{"compound": "ZrN", "space_group": "P6_3/mmc", "method": "PBEsol", "remark": "doubtful", "average electron speed at the Fermi level [10⁵ m/s]": 4.746}
{"compound": "NiAs-type MoN", "space_group": "P6_3/mmc", "method": "LDA", "remark": "doubtful", "average electron speed at the Fermi level [10⁵ m/s]": 3.652}
{"compound": "GaCuOS", "space_group": "P3m1", "method": "PW91", "remark": "doubtful", "average electron speed at the Fermi level [10⁵ m/s]": 3.576}
{"compound": "tetrataenite (FeNi)", "method": "PBEsol", "remark": "doubtful", "average electron speed at the Fermi level [10⁵ m/s]": 4.483}